Computed values

Compound  System  Functional  Remark  Result
a-InGaZnO₄ model prepared by cooling at 3 K/ps  O atom (bonded to 2 Ga and 1 Zn; 2.49 Å from the defect) at an O vacancy holding two H (charge +2; as one H on metal and a hydroxyl; the missing O was bonded to 3 Ga; nearest metals Ga at 1.6 Å, Ga at 2.1 Å, Ga at 2.7 Å, Ga at 2.9 Å and In at 3.4 Å)  r2SCAN  such values missed their lab check; a learned potential made the glass; includes a lasting rearrangement of the glass  ¹⁷O quadrupole coupling C_Q (eQV_zz/h) -4.34 MHz; asymmetry parameter η of the electric field gradient tensor 0.51
α-cristobalite SiO2(101) with 4.9 single silanols per nm²  reaction O-TaCl4* + Si2H6 → O-TaHCl3* + SiH2(SiH3)Cl (ligand swap with a co-reactant; following O-H* + TaCl5 → O-TaCl4* + HCl; the grafted Ta is bonded to one O and one OH of the surface), 1.63 nm² cell  r2SCAN+rVV10  not checked against measurements  activation barrier relative to the adsorbed state 1.08 eV; relative energy of the transition state (zero = separated reactants) 0.63 eV; reverse activation barrier measured from the adsorbed final state 0.37 eV; overall energy barrier including desorption (largest rise from any state to a later one) 1.16 eV